Computed values

hexagonal germanium dioxide, (0001) facet, 9.6 Å film by HSE06 => calculated min. direct gap 5.159 eV [experimental value: bulk GeO2 (hexagonal, quartz type, P3121): band gap = 6.6 eV]
MgZnO2 [P3m1], (11-20) surface, 8.2 Å film by PBE0@PBE => ionisation energy 7.61 eV
sodium hydrosulfide [P21/m], (110) facet, 8.7 Å film by PBEsol => γ_surf 0.15 J m-2
YBiSSe2 [R3m], sheet, 3 layers by LDA (remark: doubtful) => workfunction 4.13 eV
γ′-AlNi3 [Pm-3m] by MACE-MPA-0 (machine-learned potential) => ΔH_mix from the Fm-3m end members Al and Ni -426.2 meV per atom
tantalum disulfide [R-3m], 2D slab, 4 layers by PBE+D3(BJ) => energy of cleavage 0.56 J m-2
GeSi3C3Sn [Pmm2] by PBEsol => average DOS within approximately ±0.4 eV of the Fermi level 0.106 states/eV per atom
SnGe [R-3m], (0001) facet, 14.1 Å film, hydrogen-capped by PBEsol => workfunction 4.45 eV
CdSnSe2 [P4/mmm] by PBEsol => average DOS within approximately ±0.4 eV of the Fermi level 0.193 states/eV per atom
boron nitride [Fmm2], 2D slab, 3 layers by HSE06@PBE => ionisation energy 6.52 eV
SnGeO2 [P4/nmm], neutral vacancy on the O sublattice (V_{O}) (next to 4 Ge), 32-atom cell, from the pure elements by rVV10 => E_form 4.10 eV
Ti4ZrHfN6 [C2] by MACE-MPA-0 (machine-learned potential) => mean atomic volume 10.5 Å3/atom
MoW3S5Te2Se [Pm] by HSEsol => calculated Eg 1.37 eV
CuAu-type BiNa, (110) facet, 7.2 Å film by r2SCAN => calculated Eg 0.00 eV [experimental value: bulk BiNa (L1_0, P4/mmm): band gap = 0 eV (a metal, no gap)]
manganese phosphorus trisulfide [C2/m], neutral vacancy on the Mn sublattice (V_{Mn}), 30-atom cell by rev-vdW-DF2 => average outward displacement of the defect's nearest neighbors 0.081 Å, largest host-atom relaxation distance 0.145 Å
bcc iron, (110) facet, 11.9 Å film by PBE => net magnetic moment μ 2.26 μB per atom